{"formula": "Al4YSr", "sg": "F-43m", "case": "neutral Sr self-interstitial, 24-site supercell", "xc": "MS1", "density of states within about 0.4 eV of the Fermi level [states/eV per atom]": 0.412}
{"formula": "Rh4LaGe2", "sg": "P42/mnm", "xc": "HSE06", "density of states within about 0.4 eV of the Fermi level [states/eV per atom]": 0.477}
{"formula": "PtTi6Te2", "sg": "P-62m", "case": "neutral Ti monovacancy (11-fold site), 27-site supercell", "xc": "r²SCAN+SOC", "density of states within about 0.4 eV of the Fermi level [states/eV per atom]": 0.817}
{"formula": "Pd5AuIn4", "sg": "P4/mmm", "case": "Li substituting for Au, 1 in 4", "xc": "r2SCAN", "density of states within about 0.4 eV of the Fermi level [states/eV per atom]": 0.317}
{"formula": "Mo2TiWSe8", "sg": "Pmm2", "xc": "HSE06", "density of states within about 0.4 eV of the Fermi level [states/eV per atom]": 0.213}
{"formula": "Sn2AlHf5", "sg": "C2/c", "case": "neutral Sn antisite on the Al site, 32-site supercell", "xc": "r²SCAN+SOC", "density of states within about 0.4 eV of the Fermi level [states/eV per atom]": 0.731}
{"formula": "Cu4PtSr", "sg": "P-6m2", "case": "Eu incorporated on the Sr sublattice, on 1 of 6 sublattice sites", "xc": "r2SCAN", "density of states within about 0.4 eV of the Fermi level [states/eV per atom]": 0.479, "spin polarisation near the Fermi level [%]": 42.37, "net spin moment of the cell [μB]": 6.994, "largest spin moment on one atom [μB]": 6.759}
{"formula": "Mg5In2Ga", "sg": "C2/m", "case": "neutral Ga vacancy, 32-atom cell", "xc": "LDA", "density of states within about 0.4 eV of the Fermi level [states/eV per atom]": 0.384}
{"formula": "BaRu4Sb12", "sg": "Im-3", "case": "Ni substituting for Ru, 1 in 8", "xc": "r2SCAN", "density of states within about 0.4 eV of the Fermi level [states/eV per atom]": 0.443}
{"formula": "MnRhAsO", "sg": "P4/nmm", "case": "neutral Mn vacancy, 32-atom cell", "xc": "r²SCAN+rVV10", "density of states within about 0.4 eV of the Fermi level [states/eV per atom]": 0.191, "spin polarisation near the Fermi level [%]": 29.43, "net spin moment of the cell [μB]": 5.416, "largest spin moment on one atom [μB]": 4.148}
{"formula": "Al3Ga2RuSc3", "sg": "P31m", "xc": "r²SCAN+SOC", "density of states within about 0.4 eV of the Fermi level [states/eV per atom]": 0.507}
{"formula": "Zn2Au10Sr", "sg": "P-1", "case": "neutral Zn self-interstitial, 26-site supercell", "xc": "LDA", "density of states within about 0.4 eV of the Fermi level [states/eV per atom]": 0.283}